DFT-PBE predicts that a neutral Cu-on-Ag antisite in AgCuO (space group Cmme) (simulation box of 24 atoms) has a mean radial shift ⟨Δr⟩ of the defect's first neighbours (negative if inward) of -0.279 Å and a maximum displacement of a host atom from its unrelaxed position of 0.282 Å.